Relaxed structures from a DFT study of a Si vacancy near the interface of SiO2 on relaxed Si0.5Ge0.5(001)

They can include metastable forms and reference structures, such as a clean host or a free molecule. Learned potentials proposed many of the starting structures, and made any amorphous part.

A periodic cell (Ge94H8O144Si177, charge -1, net moment 1 μB), relaxed in HSE06:
423
Lattice="11.1006 11.1006 0 -11.1006 11.1006 0 0.0499 0.6202 30.3851" pbc="T T T"
H 2.722 8.359 0.015
O -0.585 5.52 0.164
O -8.077 11.408 0.229
O -0.719 16.625 0.178
O 5.4 9.173 0.427
O -10.763 11.194 0.421
O -0.178 11.459 0.354
Ge 1.7 7.35 0.537
O 3.59 10.976 0.452
Si -9.512 12.229 0.523
Ge 6.732 12.244 0.538
Ge -4.716 12.271 0.559
Ge 1.68 18.392 0.553
O -6.317 9.399 0.687
Si 4.733 15.898 0.742
Si 4.677 4.78 0.754
Si -4.484 6.383 0.756
Si -1.228 10.286 0.812
Si 0.947 12.561 0.798
Si -4.486 17.368 0.795
Si -1.412 4.321 0.888
Si 10.171 10.248 0.872
Si -1.619 15.512 0.94
Si 5.899 8.301 1.73
Si -5.462 8.419 1.723
Si 2.728 11.433 1.805
Ge 0.261 2.793 1.948
Si 2.87 5.769 1.924
Ge 0.072 8.581 1.942
Ge 5.679 14.022 1.919
Si 2.861 16.803 1.915
Si -2.986 11.274 1.99
Si 8.402 11.281 2.024
Ge -5.699 13.97 2.032
Ge -0.141 14.113 2.125
Ge 0.213 19.652 2.081
Si -2.825 5.6 2.273
Si -2.932 16.695 2.381
Si 1.52 4.335 3.307
Ge -6.91 7.176 3.278
Ge 4.263 7.211 3.253
Si -4.198 9.763 3.29
Si 7.088 9.753 3.26
Si 1.533 9.907 3.285
Ge -7.306 12.465 3.263
Ge 4.146 12.698 3.281
Si 1.449 15.451 3.324
Ge -1.326 1.589 3.411
Ge -1.373 7.162 3.356
Si -9.497 10 3.428
Ge -1.576 12.658 3.431
Ge -1.364 18.241 3.388
Si 6.983 15.275 3.534
Si -4.249 15.216 3.566
Ge -5.644 11.21 4.634
Ge 5.591 11.176 4.597
Ge -5.567 5.676 4.725
Ge 0.052 5.68 4.681
Si -2.773 8.524 4.73
Si 2.862 8.549 4.696
Ge 0.01 11.226 4.665
Si 2.793 14.078 4.715
Ge 0.039 16.788 4.749
Si 2.81 2.965 4.759
Ge 5.502 5.68 4.765
Si -8.26 8.538 4.767
Si 8.386 8.512 4.79
Ge -11.056 11.2 4.785
Si -2.681 2.923 4.858
Si -2.817 14.003 4.932
Ge 1.428 1.576 6.149
Ge -4.106 7.075 6.11
Ge 1.476 7.106 6.068
Si -1.393 9.875 6.099
Si 4.19 9.896 6.087
Ge 1.421 12.649 6.08
Ge 7 12.56 6.099
Si 4.129 15.432 6.127
Ge -4.105 18.171 6.119
Ge 1.464 18.201 6.128
Si 4.108 4.335 6.17
Si -1.343 4.351 6.153
Si -6.925 9.873 6.152
Si 9.716 9.877 6.175
Ge -4.199 12.532 6.16
Si -1.384 15.425 6.155
Ge 0.033 2.975 7.547
Si -2.74 5.685 7.513
Si 2.77 5.699 7.532
Ge -5.51 8.512 7.51
Ge 0.034 8.511 7.476
Ge 5.58 8.526 7.488
Si -8.302 11.237 7.52
Si -2.753 11.194 7.521
Si 2.805 11.238 7.473
Si 8.345 11.207 7.547
Ge 5.584 14.044 7.462
Ge -5.551 14.051 7.518
Ge 0.035 14.056 7.512
Si -2.749 16.778 7.53
Si 2.786 16.773 7.529
Ge 0.04 19.611 7.533
Si -4.102 4.302 8.877
Si 1.43 4.336 8.924
Ge -1.392 7.107 8.897
Ge 4.153 7.117 8.882
Si -9.648 9.877 8.918
Si -4.101 9.853 8.909
Si 1.453 9.872 8.875
Si 6.977 9.867 8.908
Ge -1.391 12.634 8.888
Ge 9.704 12.65 8.908
Ge -6.961 12.652 8.924
Ge 4.155 12.654 8.878
Si -4.108 15.401 8.898
Si 1.436 15.412 8.905
Ge -1.399 18.198 8.915
Ge 4.161 18.198 8.887
Ge 0.004 5.673 10.297
Si -2.767 8.507 10.289
Si 2.8 8.514 10.286
Si 8.32 8.514 10.285
Ge -5.502 11.242 10.289
Ge 0.047 11.234 10.285
Ge 5.581 11.248 10.288
Si -8.307 14.082 10.3
Si -2.735 14.05 10.28
Si 2.805 14.069 10.28
Si 8.353 14.058 10.286
Ge -5.533 16.787 10.263
Ge 0.013 16.758 10.288
Ge 5.573 16.772 10.262
Si 2.809 19.602 10.293
Ge 0.038 22.343 10.304
Si -1.403 9.871 11.636
Si -1.416 20.974 11.639
Si -1.405 4.306 11.686
Ge -4.131 7.088 11.674
Ge 1.442 7.07 11.669
Si -6.919 9.873 11.653
Si 4.168 9.882 11.657
Ge -9.649 12.685 11.706
Ge -4.083 12.666 11.695
Ge 1.461 12.677 11.692
Ge 7.003 12.673 11.697
Si -6.945 15.443 11.665
Si -1.395 15.4 11.682
Si 4.155 15.433 11.661
Ge -4.135 18.199 11.678
Ge 1.445 18.159 11.666
Si -2.782 5.66 13.043
Ge -0.024 8.479 12.993
Si -8.241 11.253 13.029
Si 2.854 11.257 13.04
Si -2.773 16.767 13.033
Ge -0.024 19.577 12.982
Ge 0.029 2.999 13.118
Si 2.783 5.643 13.086
Ge -5.56 8.499 13.078
Ge 5.536 8.508 13.081
Si -2.714 11.232 13.06
Si 8.375 11.236 13.06
Ge -5.493 14.145 13.052
Ge 0.038 14.094 13.111
Ge 5.597 14.143 13.064
Si 2.783 16.735 13.085
Si 1.399 9.881 14.269
Si 1.403 20.976 14.259
Ge -1.388 7.002 14.413
Si -4.062 9.831 14.404
Si 7.03 9.843 14.412
Ge -6.833 12.677 14.421
Ge 4.26 12.678 14.438
Ge -1.381 18.107 14.412
Ge 4.07 7.098 14.47
Ge -1.386 12.671 14.479
Ge 9.706 12.669 14.48
Si -4.151 15.541 14.502
Si 6.938 15.537 14.516
Ge 4.069 18.195 14.468
Si 1.46 4.314 14.562
Si 1.458 15.413 14.564
Si 2.616 8.527 15.734
Si 2.615 19.624 15.734
Si -2.715 8.456 15.772
Ge -5.373 11.232 15.8
Ge 0.096 11.21 15.77
Ge 5.719 11.235 15.821
Si -2.773 14.135 15.806
Si 8.316 14.122 15.814
Si -2.706 19.569 15.765
Ge 0.104 22.31 15.76
Ge 5.523 5.837 15.948
Si -8.262 13.964 15.888
Si 2.828 13.968 15.9
Ge 0.052 5.733 15.96
Ge 0.054 16.839 15.966
Ge 5.511 16.942 15.961
Si -0.913 9.41 16.95
Ge -7.343 10.258 16.855
Ge 3.746 10.26 16.87
Si -9.072 11.95 16.967
Si 2.017 11.953 16.976
Si -0.901 20.518 16.952
Si 0.82 7.754 17.085
Si -3.964 12.661 17.148
Si 0.824 18.855 17.105
Si 6.959 7.32 17.242
Si 7.127 12.663 17.177
Si -6.87 15.359 17.233
Si 4.211 15.37 17.246
Ge -1.277 4.149 17.32
Si -4.149 7.314 17.266
Ge -1.278 15.262 17.333
H -0.294 3.076 17.809
H -0.293 14.193 17.825
O -2.738 12.046 18.083
O 8.334 12.043 18.131
O -3.465 6.189 18.213
O -3.444 17.322 18.207
O 3.277 5.066 18.346
O -4.714 8.454 18.317
O 6.372 8.472 18.271
H -7.158 9.874 18.317
H 3.925 9.875 18.332
Si -5.607 13.731 18.397
Si 5.477 13.748 18.408
O 3.262 16.171 18.369
O -1.312 9.858 18.491
O -1.281 20.985 18.491
O -9.266 11.849 18.629
O 1.82 11.857 18.637
O 1.041 7.655 18.734
O -6.776 12.656 18.814
O 4.307 12.669 18.809
O 1.041 18.762 18.756
Si -2.304 5.448 19.048
Si -2.3 16.573 19.059
Si -2.193 11.012 19.197
Si 8.914 11.003 19.222
O 0.861 5.179 19.473
O 2.229 3.006 19.62
Si 2.347 4.585 19.582
O -1.278 6.592 19.588
Si -8.21 12.654 19.556
Si 2.877 12.663 19.561
O 2.209 14.113 19.639
Si 2.357 15.691 19.625
O 0.879 16.31 19.568
O -1.271 17.706 19.617
Si 0.321 6.671 19.795
Si -4.557 9.106 19.789
Si 6.548 9.072 19.763
O -3.52 10.338 19.839
O -4.926 14.204 19.79
O 6.126 14.232 19.813
Si 0.325 17.803 19.846
O 7.619 10.27 19.864
O -3.001 4.758 20.345
O -6.01 9.625 20.311
O 5.119 9.633 20.309
O -1.258 11.773 20.301
O 9.828 11.769 20.339
O -3.017 15.889 20.348
O 7.011 7.897 20.794
Si -4.442 15.306 20.845
O -4.05 8.003 20.877
Si 6.659 15.324 20.855
O -5.589 16.444 20.902
O 5.562 16.507 20.928
O 2.929 5.036 21.008
O 3.889 7.439 21.034
O 3.164 12.141 21.047
O 2.989 16.101 21.043
O -7.943 12.144 21.051
O 3.878 18.529 21.087
O 0.668 7.091 21.308
O 0.642 18.268 21.358
Si 4.151 5.923 21.53
Si -6.811 8.922 21.539
Si 4.328 8.912 21.533
Si 4.183 17.02 21.576
Si -0.676 11.404 21.775
Si 10.41 11.432 21.821
O -8.12 9.737 21.981
O 3.048 9.745 22.027
O -1.166 9.887 21.993
O 0.925 11.406 22.025
O -10.188 11.471 22.06
O -1.148 21.015 22.07
Si -8.594 11.271 22.232
Si 2.522 11.268 22.233
O -4.256 14.561 22.253
O 6.816 14.594 22.272
Si 6.818 7.887 22.402
Si -4.296 8.02 22.48
O 5.432 8.687 22.719
O -5.724 8.757 22.75
Si 0.483 6.853 22.888
O -1.326 12.377 22.875
O 9.735 12.397 22.914
Si 0.522 18.027 22.949
O -4.302 17.494 22.994
O 4.138 5.863 23.14
O -4.274 6.52 23.05
O 8.035 8.577 23.133
O 4.18 16.92 23.186
O -0.12 5.401 23.252
O -3.15 8.803 23.256
Si -1.586 9.104 23.325
O -0.137 16.595 23.286
Si -1.588 20.192 23.369
O -0.615 7.855 23.478
O -0.461 19.095 23.632
O 1.879 7.074 23.657
O -8.015 11.697 23.68
O 3.05 11.759 23.679
O 1.951 18.154 23.671
Si -4.577 14.127 23.768
Si 6.481 14.19 23.794
O -5.923 13.259 23.858
O 5.107 13.367 23.911
Si -1.814 13.069 24.245
O -1.28 3.438 24.341
Si 3.161 6.367 24.327
O -3.419 13.141 24.287
Si 9.215 13.074 24.282
O 7.612 13.166 24.297
O -1.235 14.548 24.262
Si 3.207 17.438 24.374
Si -1.019 4.991 24.534
Si -3.989 5.947 24.539
Si -1.025 16.099 24.541
Si -4.018 16.981 24.507
O -1.433 9.975 24.632
O -2.395 5.818 24.668
O 9.338 9.966 24.682
Si -7.043 12.482 24.718
Si 4.01 12.523 24.742
O -4.651 15.493 24.652
O 6.458 15.566 24.662
O -2.422 16.89 24.674
O 2.766 5.073 25.181
O 3.9 7.434 25.281
O 2.776 16.171 25.257
O 3.952 18.513 25.313
O -7.94 13.601 25.434
O 3.112 13.595 25.536
O -4.581 7.009 25.617
O 6.464 6.955 25.553
O -1.316 12.32 25.586
O 9.663 12.302 25.626
O 4.688 11.533 25.844
O -0.217 5.241 25.901
Si -0.925 10.786 25.885
Si 9.993 10.75 25.891
O -6.382 11.549 25.879
O -0.246 16.302 25.93
O 0.498 21.636 25.9
O 0.68 10.637 26.031
Si 3.154 3.904 26.205
Si 5.151 7.577 26.301
Si 3.172 15.008 26.295
Si -5.92 7.595 26.352
O 5.247 9.132 26.745
O -5.881 9.149 26.82
O -6.562 15.281 26.976
O 4.607 15.275 26.981
O -8.279 10.275 27.07
Si -6.686 10.534 27.127
Si 4.514 10.534 27.126
O -1.607 10.177 27.217
Si -9.752 10.856 27.242
O 2.039 3.829 27.329
O 9.393 10.182 27.279
O 2.924 10.316 27.339
Si 1.448 10.919 27.431
Si -0.491 5.083 27.477
O -9.876 12.441 27.487
O 2.14 14.976 27.508
Si -0.516 16.165 27.511
O 4.932 6.691 27.634
O 1.361 12.498 27.686
O 4.972 17.789 27.671
O -1.983 5.608 27.837
O -2.026 16.639 27.856
O -0.361 3.524 27.956
O -0.311 14.625 28.012
Si 1.093 2.813 28.115
Si 5.177 16.247 28.137
Si -5.982 16.255 28.124
O 0.604 6.023 28.221
Si 1.156 13.974 28.275
O -4.435 15.81 28.261
O 6.727 15.82 28.289
O 0.538 17.148 28.253
O 5.059 11.128 28.547
O 0.637 21.191 28.469
Si -0.924 9.671 28.594
O 0.627 10.172 28.605
O -6.383 11.117 28.625
Si -0.929 20.778 28.606
O -0.849 8.082 28.781
O -0.933 19.194 28.835
Si -3.098 5.413 28.991
Si -3.16 16.465 28.993
Si 0.218 7.03 29.432
Si 0.128 18.131 29.479
O 1.566 2.77 29.64
O 4.388 5.013 29.556
O 4.431 16.093 29.56
O -3.654 6.801 29.661
H -4.02 13.407 29.658
H 7.434 13.411 29.658
O -3.683 17.854 29.682
O -1.779 10.307 29.798
O 1.524 13.941 29.836
O 9.492 10.406 29.862
O -2.445 4.435 30.123
Si 5.105 11.252 30.194
O -2.553 15.494 30.157
Si -6.519 11.427 30.261
H 2.751 19.966 30.331

A periodic cell (Ge94H8O144Si177, charge -2), relaxed in HSE06:
423
Lattice="11.1006 11.1006 0 -11.1006 11.1006 0 0.0499 0.6202 30.3851" pbc="T T T"
H 2.697 8.363 0.001
O -0.591 5.48 0.123
O -8.023 11.3 0.176
O -0.697 16.608 0.154
O 5.387 9.177 0.426
O -0.175 11.461 0.354
Ge 1.69 7.345 0.536
O 3.583 10.987 0.455
O -10.691 11.212 0.453
Ge 6.739 12.239 0.546
O -6.228 9.357 0.631
Ge -4.692 12.292 0.562
Ge 1.676 18.403 0.568
Si 4.7 4.798 0.748
Si -9.38 12.186 0.657
Si 4.733 15.893 0.744
Si -4.474 6.362 0.762
Si -1.228 10.292 0.819
Si 0.943 12.565 0.811
Si -4.479 17.39 0.786
Si -1.41 4.303 0.901
Si 10.23 10.271 0.88
Si -1.615 15.523 0.936
Si 5.906 8.314 1.728
Si -5.436 8.393 1.721
Si 2.725 11.437 1.814
Si 2.872 5.767 1.916
Ge 0.067 8.582 1.942
Ge 5.68 14.019 1.921
Si 2.86 16.803 1.911
Ge 0.246 2.783 1.969
Si -2.983 11.279 1.998
Si 8.428 11.286 2.022
Ge -5.643 14.023 2.033
Ge -0.147 14.12 2.131
Ge 0.208 19.645 2.107
Si -2.818 5.594 2.277
Si -2.925 16.718 2.372
Ge -7.374 12.567 3.069
Ge 4.266 7.213 3.244
Si 1.5 4.352 3.304
Ge -6.927 7.188 3.278
Si -4.217 9.773 3.285
Si 7.099 9.764 3.255
Si 1.531 9.905 3.287
Si -9.458 10.03 3.318
Ge 4.146 12.702 3.287
Si 1.444 15.458 3.326
Ge -1.329 1.585 3.441
Ge -1.388 7.174 3.359
Ge -1.578 12.662 3.436
Ge -1.373 18.25 3.369
Si 6.98 15.275 3.539
Si -4.215 15.238 3.552
Ge -5.743 11.242 4.531
Ge 5.595 11.179 4.597
Si 2.811 2.972 4.719
Ge 0.041 5.696 4.679
Si -8.331 8.548 4.734
Si -2.792 8.537 4.728
Si 2.864 8.548 4.693
Ge -11.039 11.146 4.749
Ge 0.007 11.228 4.665
Si 2.788 14.082 4.716
Ge 0.022 16.794 4.743
Ge 5.521 16.781 4.716
Ge 5.505 5.678 4.754
Si 8.384 8.513 4.788
Si -2.691 2.921 4.869
Si -2.825 14.003 4.934
Ge 1.424 1.563 6.099
Si 4.095 4.334 6.147
Ge -4.119 7.079 6.104
Ge 1.469 7.113 6.066
Si -6.964 9.879 6.096
Si -1.405 9.881 6.095
Si 4.189 9.898 6.084
Ge -4.254 12.52 6.1
Ge 1.417 12.65 6.08
Ge 6.992 12.562 6.11
Si 4.124 15.436 6.129
Ge -4.112 18.174 6.111
Ge 1.462 18.191 6.124
Si -1.35 4.358 6.151
Si 9.711 9.886 6.168
Si -1.39 15.424 6.152
Ge 0.04 2.966 7.518
Si -2.749 5.69 7.508
Si 2.766 5.699 7.519
Ge -5.535 8.533 7.473
Ge 0.025 8.518 7.472
Ge 5.577 8.526 7.486
Si -8.315 11.239 7.494
Si -2.79 11.206 7.489
Si 2.802 11.238 7.471
Si 8.339 11.202 7.548
Ge -5.564 14.05 7.495
Ge 5.575 14.045 7.465
Ge 0.028 14.058 7.511
Si -2.757 16.779 7.525
Si 2.771 16.768 7.532
Ge 0.031 19.607 7.521
Si -4.109 4.306 8.875
Si 1.424 4.332 8.907
Ge -1.4 7.111 8.891
Ge 4.144 7.118 8.876
Si -9.655 9.878 8.901
Si -4.119 9.857 8.888
Si 1.445 9.876 8.873
Si 6.97 9.867 8.909
Ge -1.415 12.634 8.868
Ge -6.974 12.651 8.904
Ge 4.147 12.655 8.881
Ge 9.703 12.654 8.894
Si -4.12 15.397 8.883
Si 1.43 15.406 8.91
Ge -1.405 18.2 8.909
Ge 4.152 18.208 8.869
Si 2.788 2.981 10.288
Ge -0.001 5.671 10.284
Si -2.781 8.514 10.275
Si 2.792 8.514 10.282
Si 8.313 8.511 10.283
Ge -5.515 11.246 10.275
Ge 0.029 11.238 10.272
Ge 5.573 11.247 10.289
Si -2.747 14.051 10.271
Si 2.796 14.065 10.284
Si 8.351 14.058 10.278
Ge -5.542 16.784 10.253
Ge 0.003 16.758 10.284
Ge 5.563 16.781 10.25
Si 2.8 19.606 10.282
Ge 0.033 22.343 10.292
Si -6.926 9.875 11.645
Si -1.414 9.872 11.628
Si -1.42 20.975 11.632
Si -1.409 4.308 11.68
Ge -4.137 7.092 11.666
Ge 1.435 7.067 11.663
Si 4.159 9.881 11.657
Ge -9.655 12.684 11.696
Ge -4.093 12.665 11.687
Ge 1.447 12.672 11.689
Ge 7 12.674 11.691
Si -6.953 15.442 11.658
Si -1.405 15.398 11.677
Si 4.149 15.437 11.654
Ge -4.144 18.195 11.672
Ge 1.439 18.16 11.659
Si -2.787 5.664 13.036
Ge -0.033 8.478 12.985
Si -8.248 11.254 13.023
Si 2.843 11.253 13.039
Ge -5.5 14.145 13.048
Si -2.781 16.764 13.03
Ge -0.03 19.578 12.978
Ge 0.025 2.998 13.111
Si 2.777 5.642 13.082
Ge -5.566 8.502 13.072
Ge 5.528 8.505 13.077
Si -2.723 11.232 13.055
Si 8.37 11.234 13.055
Ge 0.029 14.093 13.107
Ge 5.593 14.145 13.056
Si 2.777 16.737 13.08
Si 1.389 9.874 14.269
Si 1.398 20.977 14.256
Ge -1.394 7.003 14.41
Si -4.068 9.831 14.404
Si 7.025 9.84 14.406
Ge -6.839 12.676 14.417
Ge 4.254 12.68 14.431
Ge -1.389 18.106 14.407
Ge 4.063 7.096 14.47
Ge -1.392 12.667 14.476
Ge 9.703 12.669 14.473
Si -4.158 15.538 14.502
Si 6.934 15.539 14.509
Ge 4.065 18.196 14.464
Si 1.454 4.313 14.558
Si 1.453 15.412 14.558
Si 2.608 8.522 15.738
Si 2.611 19.625 15.731
Si -2.719 8.456 15.774
Ge -5.379 11.233 15.801
Ge 0.089 11.206 15.771
Ge 5.715 11.234 15.815
Si -2.779 14.13 15.806
Si 8.313 14.123 15.807
Si -2.716 19.566 15.763
Ge 0.099 22.31 15.759
Si -8.267 13.965 15.886
Si 2.823 13.967 15.897
Ge 0.047 5.734 15.958
Ge 5.518 5.838 15.952
Ge 0.049 16.838 15.96
Ge 5.509 16.942 15.958
Ge -7.348 10.257 16.857
Ge 3.743 10.256 16.866
Si -0.907 20.513 16.945
Si -0.915 9.406 16.955
Si 2.014 11.95 16.974
Si -9.078 11.952 16.967
Si 0.815 7.748 17.097
Si 0.82 18.853 17.099
Si -3.967 12.659 17.153
Si 7.128 12.661 17.169
Si -6.875 15.356 17.232
Si 4.212 15.366 17.241
Ge -1.28 4.146 17.315
Si -4.149 7.309 17.268
Si 6.956 7.319 17.253
Ge -1.278 15.257 17.326
H -0.297 3.074 17.804
H -0.293 14.189 17.819
O -2.746 12.04 18.095
O 8.342 12.046 18.122
O -3.462 6.187 18.216
O -3.443 17.316 18.209
O -4.714 8.446 18.324
O 6.378 8.461 18.299
H -7.163 9.873 18.32
H 3.923 9.87 18.329
O 3.277 5.059 18.353
Si -5.61 13.731 18.398
Si 5.476 13.741 18.401
O 3.273 16.166 18.375
O -1.312 9.856 18.497
O -1.296 20.971 18.486
O -9.271 11.858 18.63
O 1.819 11.851 18.637
O 1.036 7.641 18.749
O -6.775 12.65 18.812
O 4.306 12.662 18.806
O 1.038 18.76 18.752
Si -2.304 5.438 19.049
Si -2.298 16.564 19.056
Si -2.195 11.007 19.205
Si 8.914 11.002 19.213
O 0.866 5.165 19.49
Si 2.357 4.58 19.597
O -1.277 6.576 19.602
Si -8.205 12.646 19.56
Si 2.878 12.657 19.558
O 2.209 14.107 19.635
Si 2.364 15.684 19.626
O 0.887 16.306 19.564
O -1.268 17.695 19.617
O 2.246 3.002 19.652
Si 0.321 6.655 19.812
Si -4.549 9.089 19.8
Si 6.553 9.081 19.783
O -4.945 14.212 19.797
O 6.117 14.23 19.808
Si 0.327 17.797 19.842
O -3.516 10.324 19.852
O 7.609 10.293 19.861
O -3.003 4.743 20.344
O -5.999 9.606 20.333
O 5.118 9.63 20.326
O -1.263 11.77 20.309
O 9.843 11.755 20.327
O -3.014 15.879 20.346
O 7.04 7.936 20.837
Si -4.443 15.31 20.849
O -4.035 7.979 20.877
Si 6.657 15.313 20.855
O -5.576 16.459 20.917
O 5.566 16.502 20.935
O 2.942 5.045 21.017
O -7.932 12.114 21.046
O 3.163 12.141 21.047
O 2.993 16.086 21.049
O 3.9 7.442 21.089
O 3.873 18.515 21.101
O 0.663 7.066 21.329
O 0.648 18.258 21.354
Si 4.163 5.92 21.56
Si -6.796 8.9 21.562
Si 4.333 8.924 21.562
Si 4.185 17.006 21.584
Si -0.68 11.406 21.783
Si 10.422 11.405 21.807
O -8.092 9.726 22.023
O 3.046 9.754 22.042
O -1.157 9.886 22.003
O 0.922 11.419 22.031
O -10.177 11.439 22.053
O -1.146 20.988 22.051
Si -8.581 11.26 22.241
Si 2.519 11.278 22.239
O -4.26 14.569 22.259
O 6.807 14.572 22.267
Si 6.832 7.929 22.444
Si -4.27 7.981 22.482
O 5.441 8.726 22.749
O -5.702 8.709 22.762
Si 0.5 6.847 22.917
O -1.335 12.379 22.881
O 9.748 12.37 22.9
Si 0.529 18.01 22.944
O -4.298 17.53 23.018
O -4.225 6.48 23.051
O 4.145 5.821 23.169
O 8.035 8.621 23.205
O 4.193 16.903 23.195
O -0.097 5.403 23.312
O -3.129 8.773 23.255
Si -1.571 9.101 23.337
O -0.127 16.578 23.284
Si -1.562 20.199 23.382
O -0.578 7.872 23.503
O -0.457 19.075 23.625
O 1.906 7.065 23.667
O -8.016 11.723 23.682
O 3.046 11.774 23.683
O 1.96 18.139 23.662
Si -4.583 14.146 23.777
Si 6.49 14.166 23.791
O -5.951 13.314 23.874
O 5.088 13.394 23.926
O -1.4 3.457 24.233
Si -1.837 13.07 24.248
Si 9.192 13.056 24.247
O -3.442 13.13 24.283
O 7.584 13.082 24.259
O -1.273 14.555 24.259
Si 3.17 6.34 24.354
Si 3.211 17.426 24.378
Si -1.023 16.099 24.542
Si -4 17.004 24.524
Si -1.024 4.962 24.564
Si -3.949 5.932 24.554
O -1.447 9.986 24.638
O -2.353 5.861 24.732
O 9.456 10.002 24.68
Si -7.049 12.5 24.732
O -4.621 15.512 24.661
O 6.535 15.534 24.671
O -2.402 16.921 24.676
Si 4.004 12.532 24.754
O 2.747 5.062 25.22
O 3.917 7.414 25.292
O 2.77 16.16 25.257
O 3.953 18.501 25.317
O -7.956 13.59 25.484
O -4.58 6.991 25.607
O 6.484 6.972 25.577
O -1.336 12.328 25.592
O 9.682 12.348 25.612
O 3.099 13.59 25.558
O 4.69 11.538 25.844
O -0.219 5.045 25.945
Si -0.937 10.796 25.893
Si 10.064 10.809 25.901
O -6.354 11.55 25.856
O -0.234 16.285 25.927
O 0.573 21.756 25.937
O 0.669 10.656 26.032
Si 3.156 3.899 26.251
Si -5.91 7.587 26.346
Si 5.16 7.581 26.317
Si 3.171 15.009 26.307
O 5.238 9.141 26.75
O -5.848 9.145 26.786
O -6.532 15.294 26.962
O 4.613 15.285 26.972
O -8.226 10.29 27.1
Si -6.631 10.539 27.118
Si 4.508 10.545 27.133
O -1.615 10.181 27.223
O 9.453 10.216 27.273
O 2.915 10.334 27.333
Si -9.689 10.888 27.307
O 2.095 3.833 27.426
Si 1.437 10.932 27.435
Si -0.461 5.019 27.538
O 2.151 14.983 27.528
Si -0.506 16.186 27.512
O 4.943 6.7 27.649
O -9.792 12.453 27.646
O 1.344 12.51 27.697
O 4.986 17.791 27.672
O -2.017 16.659 27.845
O -1.961 5.543 27.866
O -0.302 14.651 28.032
O -0.273 3.514 28.142
Si 5.186 16.247 28.138
Si -5.963 16.258 28.126
O 0.611 6.054 28.184
O 0.544 17.19 28.227
Si 1.198 2.823 28.288
Si 1.157 13.986 28.295
O -4.415 15.821 28.251
O 6.733 15.809 28.284
O 0.685 21.152 28.473
Si -0.932 9.673 28.601
O 0.621 10.171 28.601
O -6.273 11.117 28.597
O 5.05 11.139 28.551
Si -0.894 20.799 28.614
O -0.864 8.083 28.785
O -0.942 19.216 28.858
Si -3.093 5.383 29.011
Si -3.146 16.482 28.989
Si 0.211 7.027 29.423
Si 0.137 18.151 29.478
O 4.406 5.01 29.553
O 4.437 16.089 29.556
O -3.645 6.781 29.661
H -3.972 13.393 29.659
H 7.416 13.403 29.652
O -3.672 17.871 29.673
O 1.724 2.793 29.793
O -1.781 10.315 29.803
O 9.549 10.472 29.851
O 1.531 13.945 29.852
O -2.544 15.507 30.149
O -2.471 4.409 30.16
Si 5.1 11.261 30.203
Si -6.45 11.397 30.239
H 2.753 19.978 30.359
